Computed values

We ran DFT (PBEsol) on the tetragonal Sr4SbTe2Cl (100) surface (I4/mmm, no. 139) (slab thickness = 9.8 Å) and found that its E_vac − E_VBM is 3.60 eV.
We ran HSEsol on the (010) surface of Li2Ba2ThS5 (C2/m) (8.4 Å film) and found that its E_vac − E_VBM is 5.40 eV.
We ran SCAN+rVV10 on a thin (110)-oriented layer of Pb3S2I2 (approximately 12 Å thick, indexed in the ordered unit cell, with Sn on the outermost Pb sites) and found that its E_vac − E_VBM is 5.81 eV.
We ran DFT-LDA on the (010) surface of CsHgFCl2 (P21/m) (6.7 Å film) (remark: doubtful: the cells may differ in a second way, such as a distortion that only some of them made, so their differences needn't come from the stated change) and found that its E_vac − E_VBM is 6.40 eV.
When the tetragonal SnCdRb2Te4 (100) surface (I-42m, no. 121) (slab thickness = 8.8 Å) is calculated with DFT (PBEsol), the E_vac − E_VBM is 5.34 eV.
When the monoclinic Zn2Ba3P4 (010) surface (C2/m, no. 12) (slab thickness = 6.5 Å) is calculated with r²SCAN+D3(BJ)-ATM (remark: doubtful: the cells may differ in a second way, such as a distortion that only some of them made, so their differences needn't come from the stated change), the E_vac − E_VBM is 2.83 eV.
We ran TASK on the (010) surface of MgCdS2 (Cm) (4.1 Å film) and found that its E_vac − E_VBM is 6.69 eV.
When the (010) surface of Ag2HgSnS3Te (Cm) (16.3 Å film) is calculated with BEEF-vdW, the E_vac − E_VBM is 6.10 eV.